First-principles data

[r²SCAN+rVV10] m-Hf0.5Zr0.5O2 (space group P21/c) with substitutional Al at 6.25% and Gd at 6.25% of cation sites plus charge-compensating vacancies at 3.12% of O sites, stress-free, one quasi-random Hf14Zr14Al2Gd2O62 cell (remark: a more distorted form of the stress-free monoclinic phase is lower): monoclinic angle β = 99.9 degrees, average volume per cation = 34.85 Å3
[r²SCAN+rVV10] one Ti atom on a defect-free, freestanding hexagonal SiO2 bilayer (remark: this method missed its lab check): binding energy at the most stable site, relative to the free atom (positive = bound) = 0.27 eV, transition-state energy for penetration relative to the free atom = 0.26 eV, lowest-energy-site energy with respect to bulk titanium = 4.60 eV, ΔE_TS for passing through the sheet (ref. bulk Ti) = 5.13 eV
[r²SCAN+rVV10] a free-standing (010) film of 6 cation layers cut from monoclinic (P21/c) HfO2, at +1.5% biaxial strain, bare (remark: not checked against measurements): vertical distance from cation layer 1 to cation layer 2, counted from the surface and averaged over the upper and lower faces = 2.349 Å, vertical distance from cation layer 2 to cation layer 3, counted from the surface and averaged over the upper and lower faces = 2.613 Å, vertical distance from cation layer 3 to cation layer 4, counted from the surface and averaged over the upper and lower faces = 2.539 Å
[r²SCAN ΔSCF] amorphous indium-zinc oxide (1:1 In:Zn), Zn atom (neighbours O at 1.92, 1.94, 2.06 and 2.24 Å; nearest metal Zn at 3.12 Å; 1.92 Å from the defect) at an O vacancy (charge +2; the missing O was bonded to 1 In and 3 Zn; nearest metals Zn at 1.9 Å, In at 2.1 Å, Zn at 2.2 Å, Zn at 3.1 Å and Zn at 3.2 Å) (remark: not checked against measurements; a learned potential made the glass; without the cell's charged background, about 0.2 eV higher per unit of positive charge): Zn 2p core-level shift (CLS) from the mean Zn binding energy in the pristine film = 0.64 eV
[LDA] Al,Ce-codoped polar orthorhombic (Pca2_1) HfO2 with Al on 12.5% and Ce on 6.25% of the cation sites and compensating vacancies on 3.12% of the O sites, stress-free, one quasi-random Hf26Al4Ce2O62 cell, single domain, axis 1 the long one and 3 along the polarization as counted from fluorite (remark: not checked against measurements): piezoelectric modulus e33 = -2.39 C/m², piezoelectric modulus e31 = -0.94 C/m², piezoelectric modulus e32 = -1.61 C/m², piezoelectric modulus e15 = 0.06 C/m², piezoelectric modulus e24 = 0.72 C/m²
[LAK on r²SCAN geometries] amorphous In-Ga-Zn-O (In:Ga:Zn = 10:1:1), O atom (bonded to 4 In; 3.81 Å from the defect) at an O vacancy holding one H (charge +1; as H on metal; the missing O was bonded to 4 In; nearest metals In at 2.1 Å, In at 2.2 Å, In at 2.3 Å, In at 2.6 Å and In at 3.5 Å) (remark: such values missed their lab check; a learned potential made the glass): ¹⁷O QCC (C_Q) = 2.81 MHz
[r2SCAN] beta-Si3N4 in P63/m, C on Si's site: Bader charge on C for defect charge state q = 0 = 1.18 e, Bader charge on C for defect charge state q = -1 = 1.07 e, Bader charge on C for defect charge state q = -2 = 0.42 e
[DD-PBE0 on HSE06 geometries] α-quartz silicon(IV) oxide in P3_221, defect pair of a germanium substitutional on silicon and a boron substitutional on silicon, charge +1, spin 1, about C1 symmetry, nucleus: Ge with 4 O at 1.71 to 1.79 Å, part of the defect, 3.55 Å from the atom with the most spin (remark: HSE06, which gave the structure, may spread the hole too far; the isotropic part lacks core polarization): isotropic hyperfine coupling A_iso of the ⁷³Ge nucleus = 2.52 MHz, ⁷³Ge axial hyperfine parameter b (defined by A∥ = a + 2b) = -0.24 MHz